Calculated properties

Co1 Si1 in P213, He_i, another low-energy site, He with 1 Co and 3 Si neighbors, 1.51 Å from the nearest ideal Co lattice position by r2SCAN meta-GGA (remark: not checked against measurements) => energy above the r2SCAN ground-state configuration (He coordinated by 2 Co and 1 Si, ZPE not included) 0.17 eV
H-terminated Si(110) (apart from the reaction site), band of the antisymmetric B-Cl stretch of Cl bonded to B (one mode per cell) at the reacting site after the step BCl3(g) → BCl2* + Cl* (at two bonded surface atoms (bare Si and bare Si)), in-plane cell area of 1.3 nm² by DFT (PBEsol) (remark: the product may have lower forms) => ⟨d⟩ of the stretching bonds 1.746 Å
CH3CH(CH3)OH(ads) → CH3CH(CH3)O(ads) + H(ads) on Ru(0001) at a PhEt precoverage of 1.3 nm⁻², 1.59 nm² cell, PhEt: ethylbenzene by harmonic transition-state theory on rev-vdW-DF2 (remark: this method missed its lab check on clean surfaces' barriers; any barrier to entering the layer is left out; may be too fast, as any rise to the separated fragments isn't counted) => log₁₀ of the reaction probability per gas-surface collision at 300 °C, without blocking by the layer -0.5
Ti3AlC(001)/monoclinic HfO2(001)/Ti3AlC(001), interstitial H (1.8 Å into the monoclinic HfO2(001) from the electrode's outer plane; nearest its centre are H at 0.0 Å, Ti at 2.0 Å and Hf at 2.1 Å) in a stack by PBEsol on r2SCAN geometries (remark: atoms' shifts narrowly missed their lab check; one small model of the interface; the stack's own moments are left out) => defect-induced Al 2p core-level binding-energy shift without final-state effects, for an individual atom 2.8 Å from the defect centre -0.01 eV, defect-induced O 1s core-level binding-energy shift without final-state effects, for an individual atom 3.0 Å from the defect centre 0.02 eV, defect-induced Al 2p core-level binding-energy shift without final-state effects, for an individual atom 3.1 Å from the defect centre 0.00 eV, defect-induced Ti 2p core-level binding-energy shift without final-state effects, for an individual atom 3.2 Å from the defect centre 0.01 eV, defect-induced O 1s core-level binding-energy shift without final-state effects, for an individual atom 3.3 Å from the defect centre -0.01 eV, defect-induced O 1s core-level binding-energy shift without final-state effects, for an individual atom 3.5 Å from the defect centre 0.10 eV
argon at the coincidence-lattice interface between the (111) face of Cu and the (0001) face of Ru, most stable solute site, one solute atom every 0.72 nm², 13:12 match of surface cells, rotated 16.1°, Ru strained -2.7% and -2.7% in-plane by r2SCAN meta-GGA (remark: an idealized interface, with no sites tried inside the Ru) => shortest Ar-Ru distance from the solute 2.42 Å, shortest Ar-Cu distance from the solute 2.66 Å, Bader charge of the Ar solute -0.14 e, Voronoi atomic volume of segregated Ar 14.3 Å3
fourth transition state in the aqueous cleavage of the Si-O bond of Si(OH)F2-OSiH3 (a cluster model of SiO2) by HF, 1 further explicit water, etchant at 1 mol/L, associative path; at this point: Si-O breaks by B3LYP-D4/C-PCM (remark: a structure keeps a stray imaginary mode) => Si–O distance to the leaving group 2.485 Å, magnitude of the imaginary wavenumber 57 cm⁻¹
rock-salt MgO, (B_Mg–N_O) defect complex, charge +1, spin 1/2, about Cs symmetry, nucleus: O with 1 B at 1.41 Å and 4 Mg at 2.16 to 2.25 Å, 2.44 Å from the atom with the most spin, mean of 2 alike by r2SCAN on HSE06 geometries (remark: this charge is never the stable one; in a test radical the isotropic part was over 25% off the all-electron value) => isotropic hyperfine interaction with the oxygen-17 nucleus -5.25 MHz, anisotropic part b of the ¹⁷O hyperfine interaction (A∥ = a_iso + 2b) -6.65 MHz
H interstitial close to the Ge(001)/Al2O3 interface, 0.5 Å into the amorphous Al2O3 from interface 2, the lower (001) face of Ge against Al2O3, bonded to 1 O at charge +1, bonded to 1 O at charge -1 by HSE06 hybrid DFT (remark: one site in one model; this method missed its lab check) => isotropic 73Ge hyperfine splitting constant of the atom bearing the most spin density, in the 0 charge state -152.1 MHz
amorphous GeSe network, reaction Ge-Se + HCl → Ge-Cl + H-Se of one molecule with one Ge-Se bond, at one 2.43 Å bond picked as typical, with the attacked Ge bonded to 2 Se and 1 Ge, and the leaving Se to 2 Ge at an angle of 104° to the bond, with the molecule beside it, before it reacts by r2SCAN+rVV10 (remark: a learned potential made the glass) => net charge on the attacked Ge by Bader partitioning 0.55 e, atoms-in-molecules (AIM) net charge of the leaving selenium -0.70 e, AIM charge on the chlorine atom from the reactant molecule -0.41 e, Bader charge q(H) of the transferred atom 0.32 e
reactant complex of the gas-phase protolysis Rh(acac)(cod) + (CH3)2NNH2 → Rh(CH3N(CH3)NH)(cod) + Hacac, singlet; Hacac: acetylacetone (enol), acac: acetylacetonate, cod: 1,5-cyclooctadiene by PBE0-D3(BJ)//ωB97X-D3(BJ) (remark: not checked against measurements) => ΔH_298 with respect to the isolated reactants -16.8 kJ mol⁻¹
hafnon (HfSiO4), (P_Si–P_Si) defect complex, charge -1, spin 1/2, about C1 symmetry, nucleus: P with 4 O at 1.68 to 1.74 Å and 1 P at 2.23 Å, part of the defect and with the most spin by HSE06 hybrid DFT (remark: this charge is never the stable one; the isotropic part lacks core polarization) => ³¹P Fermi contact hyperfine constant 2817 MHz, anisotropic part of the ³¹P hyperfine tensor, (A∥ − a_iso)/2 127 MHz
Rh(CH2CHCH2)2* + O* -> Rh(CH2CHCH2)(CH2CHCH)* + OH* on Rh (100) by rev-vdW-DF2 (remark: this method missed its lab check) => reaction barrier referenced to the separately adsorbed reactants 0.91 eV
Hf0.5Zr0.5O2:Ga (Pca2₁, 12.5% cation-site substitution, 3.12% of O sites vacant for charge balance), epitaxially strained to the (111) plane of the polar phase at +2% biaxial strain, in its own lowest-energy orientation, single Hf14Zr14Ga4O62 SQS by HSE06 on r2SCAN+rVV10 geometries (remark: not checked against measurements; the best-oriented polar phase is strongly distorted) => calculated bandgap energy (counting any defect levels) 5.26 eV
one fluorine atom introduced into the amorphous Ru80P20 structure, not ZPE-corrected, mean across cells by PBEsol on rescaled r2SCAN geometries (remark: not checked against measurements; a most stable site has a host atom moved to another place, and a lower one may have been missed; leaves out a cell with no converged saddle; for H in metallic glasses such barriers are mostly above the measured ones; a learned potential made the glass) => activation barrier for diffusion 2.01 eV
the reaction Cu(hfac)(cod)* → Cu(cod)* + hfac* on Al-terminated θ-CuAl2(001) precovered with 3.8 C2H5 per nm², 1.83 nm² cell, cod: 1,5-cyclooctadiene, hfac: hexafluoroacetylacetonate by harmonic transition-state theory on optB88-vdW//rev-vdW-DF2 (remark: the same calculation in rev-vdW-DF2 missed its lab check on clean surfaces' barriers; the layer rearranges into a higher form than its reference, and a lower one may exist; an adsorbed state may be short-lived; it may split as it lands; may be too fast, as any rise to the separated fragments isn't counted) => log10 of the forward rate coefficient in s⁻¹ at 200 °C 11.3, log10 of the forward rate coefficient in s⁻¹ at 300 °C 11.6, log10 of the forward rate coefficient in s⁻¹ at 400 °C 11.8
monolayer ZrS2 on a polar monolayer of CuGaP2Se6, √3×√3 on 1×1 cells, rotated by 30°, the polar layer strained to fit, the polar layer's dipole towards ZrS2, which lies on its side with the Cu by rev-vdW-DF2 (remark: not checked against measurements; sensitive to the choice of valence shells) => interlayer E_bind 19.87 meV Å⁻², distance from the top atomic plane of the lower layer to the bottom atomic plane of the upper layer 3.070 Å
Al4Sb3As in P-43m, H on As's site, an ordered alloy by r2SCAN+rVV10 => number of unpaired spins in charge state +2 0.0, number of unpaired spins in charge state 0 0.0, number of unpaired spins in charge state -1 1, number of unpaired spins in charge state -2 0.0, H site-projected magnetic moment inside the PAW augmentation sphere, defect charge -1 0.00 μ_B
C in Fd-3m, (Ge_C–H_i) defect complex, total magnetic moment 0 μB for q = +1 and 1 μB for q = 0 by HSE06 hybrid DFT (remark: it has rearranged away from the named sites; the pair isn't bound at some charges) => donor level (+/0) above E_v 1.43 eV, donor level (+/0) below E_c 3.87 eV
the reaction SiHCl3* → SiHCl2* + Cl* on Si-terminated TaSi2(10-12) precovered with 15.7 F per nm², 1.53 nm² cell by r2SCAN+rVV10//rev-vdW-DF2 (remark: the same calculation in rev-vdW-DF2 missed its lab check on clean surfaces' barriers; the surface itself rearranges; the layer rearranges into a lower form than its reference; the layer has a lower arrangement that the search missed; counts from the reactant's rearranged layer; the top may be too high, as its layer is in a higher form than the reactant's; the search may have missed a lower arrangement of the layer; may include a further rebuilding of the surface; further bonds break past the saddle) => reaction barrier measured from the adsorbed reactant 3.15 eV
gas-phase reaction [IrCl(CO)2]2 → 2 IrCl(CO)2 by PBE0-D3(BJ) (remark: not checked against measurements) => enthalpy change of dissociation at 298 K 229.6 kJ mol⁻¹, reaction entropy at 298 K and 1 bar 197 J/(mol K)
amorphous indium gallium oxide with an atomic In:Ga ratio of 2:1, O atom (bonded to 2 In and 1 Ga; 3.12 Å from the defect) at interstitial H (charge -1; as H on metal; nearest metals In at 1.9 Å, In at 2.3 Å, Ga at 3.0 Å, Ga at 3.1 Å and In at 3.2 Å) by LAK on r2SCAN geometries (remark: such values missed their lab check; a learned potential made the glass; usually not the lowest form at this charge) => C_Q (e²qQ/h) of ¹⁷O 4.56 MHz
Ge(100)-(2×1), with one H on each dimer atom, etch step (*Ge)2(*GeH)Ge• + HF(g) → (*Ge)2(*GeH)GeF + H(g) (the dangling bond taking F from HF), 1.28 nm² cell by HSE06-D3(BJ)//r2SCAN+rVV10 (remark: not checked against measurements) => net energy change from isolated reactants to isolated products 1.17 eV
gadolinium and fluorine co-doped monoclinic HfO2 (P21/c) with cation-site and anion-site dopant fractions of 12.5% and 6.25% respectively, 0 GPa, Hf28Gd4O60F4 quasirandom supercell, single configuration by r2SCAN+rVV10 (remark: not checked against measurements) => shortest edge length of the pseudo-cubic unit cell 5.165 Å, intermediate axis length of the pseudocubic unit cell 5.217 Å, pseudocubic long-axis length 5.317 Å
the product complex of the gas-phase silylation Pt(acac)2 + SiH2Cl2 → Pt(SiHCl2)(acac) + Hacac, singlet; Hacac: acetylacetone (enol), acac: acetylacetonate by r2SCAN-D4//ωB97X-D3(BJ) (remark: not checked against measurements) => ΔH_298 with respect to the isolated reactants -54.2 kJ mol⁻¹
ZrO2:Eu (Pca2₁, 6.25% cation-site substitution, 1.56% of O sites vacant for charge balance), 0 GPa, Zr30Eu2O63 quasirandom supercell, single configuration by DFT-LDA (remark: not checked against measurements) => Hill-averaged bulk modulus 222 GPa, arithmetic mean of the Voigt and Reuss shear moduli 94 GPa
ferroelectric Pca2_1 Hf0.5Zr0.5O2(001) film sandwiched between O-terminated RuO2(100) electrodes under short-circuit conditions, 8 cation planes thick, ordered alloy, rutile RuO2 strained to fit the film, abrupt single-domain model, polarization counted from cubic fluorite, with 1/2 H added for each outermost cation at its top interface, polarized away from the top interface by RPBE on r2SCAN+rVV10 geometries (remark: not checked against measurements; an energy is sensitive to spin; the reference film became distorted at an interface; includes any change in the interface's reconstruction) => H uptake energy of the interface relative to the stoichiometric interface and H2 at 0 K, uncorrected -0.96 eV per H added
interstitial Ir atom in amorphous SiOC with 9% C and no H, in charge state -1, E_F = (E_VBM + E_CBM)/2, averaged over the most favourable site per cell by r2SCAN+rVV10 on r2SCAN geometries (remark: not checked against measurements; the glass is a bond-switching model; the glass settled further in some cells) => solution energy referenced to bulk Ir 3.90 eV, formation energy with μ_Ir set to the energy of an isolated Ir atom -3.67 eV
β-Ga2O3, P_O, O site, CN = 3 (Ga), d_avg = 1.87 Å, M = 1 μB (q = +2), 0 μB (q = +1), metastable at q = +2 by HISS + one-dimensional multiphonon theory with HSE06 coupling (remark: one charge is never the lowest (negative U); the host also self-traps holes; from an extrapolated curve; the repulsion is overstated; such values missed their lab check badly, and real capture can be far faster) => σ_p (direct multiphonon, 300 K, q = +1) 6.8e-21 cm²
A-type La2O3, (H_i–O_i) defect complex, charge -1, at a 6-fold site of O, C2h symmetry, atom: the defect's H, with 2 O and 6 La as neighbours by r2SCAN meta-GGA (remark: the structure may be metastable in r2SCAN) => highest local vibrational mode (LVM) frequency with only this atom allowed to move 1265 cm⁻¹, ν̃_E (intermediate-stiffness axis, all other atoms fixed) 1234 cm⁻¹, single-atom vibrational frequency in the softest direction with all other atoms frozen 1053 cm⁻¹
amorphous SiOCN containing 11 atomic percent hydrogen (modeled as Si40O40N18C10H14), reaction Si-N + H2S → Si-SH + H-N of one molecule with one Si-N bond, before reaction with the molecule nearby, attacked Si[2O, 2N] on a representative 1.74 Å bond, leaving N[3Si] at 107° and 124° to the bond by r2SCAN+rVV10 (remark: the glass is a bond-switching model) => net charge on the attacked Si by Bader partitioning 3.18 e, atoms-in-molecules (AIM) net charge of the leaving nitrogen -2.32 e, AIM charge on the sulfur atom from the reactant molecule 0.02 e, Bader charge q(H) of the transferred atom 0.03 e
amorphous indium gallium zinc oxide with an atomic ratio of In:Ga:Zn = 5:1:6, O atom (bonded to 4 In; to 3 In without the defect; 2.74 Å from the defect) at an O vacancy holding two H (charge 0; as two H on metals; the missing O was bonded to 1 In and 2 Zn; nearest metals Zn at 1.9 Å, In at 2.1 Å, Zn at 2.1 Å, Zn at 2.8 Å and Zn at 3.0 Å) by r2SCAN meta-GGA (remark: not checked against measurements; a learned potential made the glass; includes a lasting rearrangement of the glass; with the core hole its sign may differ) => ΔE_B(O 1s, initial state) with respect to the pristine-film O average -0.49 eV, initial-state O 1s core-level binding energy shift relative to the same atom in the defect-free structure -0.15 eV
GaN(0001) with 0.75 ML Cl (three per four top-layer Ga atoms), one impact of a neutral 15 eV Ar atom, 0° incidence, aim 0.1 Å from the highest Ga atom, line of flight 1.78 Å from Cl at +1.8 Å and 1.85 Å from Cl at +1.8 Å relative to the top, T_slab = 0 K, at the peak of the force on the projectile by PBEsol on r2SCAN geometries (remark: not checked against measurements; one trajectory, not a mean) => PE vs. resting slab + distant projectile 5.10 eV